{"formula": "SrCuAsF₇", "sg": "P-1", "xc": "r2SCAN+rVV10", "volume [Å³/atom]": 14}